DFT results

Calculations on tetragonal YPd8 (space group I4/mmm) with r2SCAN meta-GGA yield a shear modulus of 47.7 GPa, a modulus of elasticity of 130 GPa, a ν of 0.36, a ρ of 10.9 g/cm³, a bulk modulus B of 159 GPa and a universal elastic anisotropy (A_U) of 1.6.

Calculations on AgCuAl2Se4 (space group I-42m) with r2SCAN meta-GGA yield a shear modulus of 23.3 GPa, a modulus of elasticity of 62.6 GPa, a ν of 0.34, a ρ of 4.88 g/cm³, a bulk modulus B of 66.3 GPa and a universal elastic anisotropy (A_U) of 0.75.